formula & symmetry & case & method & result \\
\hline
Ba4SrO5 & I4/m & +2.25% shear strain between [110] and [001] & rigid-ion Morse (force field) & energy relative to the unstrained cell 0.591 meV/atom; shear stress 0.420 GPa \\
TiSb2 & P4/nmm, tetragonal & - & MS1 & density of states within about 0.2 eV of the Fermi level 0.482 states/eV per atom \\